DFT results

| Compound | Symmetry | Case | Method | Remark | Result |
|---|---|---|---|---|---|
| an isolated pair of neutral La and Tl atoms | - | lowest electronic state found, head-on collision, by centre-of-mass energy | scalar-relativistic ωB97M-V | not checked against measurements | apsis of the collision at 300 eV 1.048 angstrom; apsis of the collision at 1000 eV 0.788 angstrom; apsis of the collision at 3000 eV 0.580 angstrom |
| amorphous In-Ga-Zn oxide (In:Ga:Zn = 3:2:1) | - | O atom (bonded to 3 In; 3.72 Å from the defect) at an O vacancy holding two H (charge 0; as two H on metals; the missing O was bonded to 2 In and 1 Zn; nearest metals In at 2.0 Å, Zn at 2.3 Å, In at 2.4 Å, Ga at 2.8 Å and Ga at 3.4 Å) | LAK on r2SCAN geometries | such values missed their lab check; a learned potential made the glass | C_Q(¹⁷O) 4.52 MHz |
| epsilon-Cu₃Sn | Pmmn | r2SCAN structure, axes a < c < b | PBEsol + Boltzmann transport with a constant mean free path | the same calculation in r2SCAN missed its lab check | low-field ordinary Hall constant at 295 K for a field applied along the a direction (positive if hole-like) 1.12 ×10⁻¹⁰ m³/C; ordinary Hall coefficient R0 at 295 K in a weak field parallel to b (negative for electron-like carriers) 1.16 ×10⁻¹⁰ m³/C; weak-field ordinary Hall constant at 295 K for a c-axis field (positive if hole-like) 1.63 ×10⁻¹⁰ m³/C; orientation-averaged normal Hall coefficient at 295 K (low field, negative for n-type conduction) 1.30 ×10⁻¹⁰ m³/C |
| theta-NTa | P-6m2 | averaged over orientations, single crystal with fully diffuse surfaces | PBEsol + a Boltzmann size-effect model | not checked against measurements; its bulk resistivity comes from a calculation that missed its lab check | film resistivity ρ at t = 5 nm, T = 295 K 176 uOhm cm; film resistivity ρ at t = 10 nm, T = 295 K 112 uOhm cm; film resistivity ρ at t = 20 nm, T = 295 K 74.5 uOhm cm; film resistivity ρ at t = 50 nm, T = 295 K 48.2 uOhm cm |
| Mo(110), with half a layer of O in threefold hollows (2×1) | - | C atom (bonded to 2 H, C and Al, and to Mo of the surface) of intact adsorbed AlEt3, coverage 0.89 per nm² | r2SCAN ΔSCF on r2SCAN+rVV10 geometries | its lab check passed, but had no case like this; at best metastable, as a reacted form is lower | carbon 1s electron binding energy below the Fermi level after calibration against a single experimental peak 283.22 eV |
| superlattice built from repeated rutile TiO₂/GeO₂ (110) bilayers | - | 1 and 3 cation planes in turn, stress-free | GGA-PBEsol | not checked against measurements | E_form from 0.25 rutile-type TiO₂ + 0.75 rutile-type GeO₂ 17.4 meV per formula unit |
| fluorine-passivated Si(100)-2×1 surface with a single F on every dimer atom | - | Mo atom (bonded to 2 O and 2 Cl) of intact adsorbed MoO2Cl2, coverage 0.85 per nm² | r2SCAN on r2SCAN+rVV10 geometries | a bond of the surface opens | Bader atomic charge q(Mo) in the electronic ground state 2.06 e |
| O₃W | P2₁/c | C at the W position (C_W) | r2SCAN with HSE06 band edges | - | highest stable charge state 2 e; lowest thermodynamically stable charge state -2 e |